First-principles data

Task: estimate the SevenNet-l3i5 (machine-learned potential) result for Rh4CuAl3 (R-3m).
Answer: average volume per atom 13.4 Å^3/atom

Task: estimate the hybrid DFT (HSE06) result for MnFe4Pt3 (Pm, no. 6) ((001) in-plane biaxial strain of +2%, no out-of-plane cell relaxation).
Answer: calculated E_gap 0.00 eV

Q: What does hybrid DFT (HSE06) give for GePb11 (P31m)?
A: The D(E) averaged from about 0.4 eV below to about 0.4 eV above EF is 0.272 states/eV per atom.

Q: What does evGW@r2SCAN give for K3Na2Br5 (I4/mmm)?
A: The calculated E_gap is 7.37 eV.

Q: What does hybrid DFT (HSE06) give for AgAlSeSO8 (C2/m, no. 12) (C2/m ordering, 100% unlike pairs)?
A: The calculated E_gap is 4.42 eV.

Q: What does GW (G0W0 from r2SCAN) give for Mg2Zn4S5Te (P3, no. 143)?
A: The calculated lowest direct band-gap energy E_dir is 3.783 eV.

Task: estimate the TASK result for Mg6SeS2Te3 (P31m, no. 157) (remark: doubtful).
Answer: direction-averaged hole mass mh (harmonic mean) 0.586 m0

Task: estimate the rVV10 result for C10H8N2 (P2_1/c, no. 14) (uniaxially strained by +2% along [001]).
Answer: total energy per atom referenced to zero strain 0.102 meV/atom and stress along the uniaxial loading direction (positive for tension) 0.081 GPa

Task: estimate the DFT (PBEsol) result for ordered Ta0.5Nb0.5N (Imm2, no. 44) (remark: doubtful).
Answer: static dielectric constant ε0 25.2

Task: estimate the DFT (PBEsol) result for Ca2RuPtO6 (C2/m).
Answer: D(E) averaged from about 0.2 eV below to about 0.2 eV above EF 0.385 states/eV per atom, electron spin polarization in an energy window around EF 3.11 % and maximum local spin moment 0.815 μ_B

Task: estimate the hybrid DFT (HSE06) result for K2CaPbBr6 (Fm-3m, no. 225).
Answer: calculated E_gap 4.63 eV

Task: estimate the DFT (LDA) result for KBrI6 (R-3m, no. 166) (remark: doubtful: it relaxed to a cell whose proportions differ from the given one's by over 8%).
Answer: calculated E_gap 0.63 eV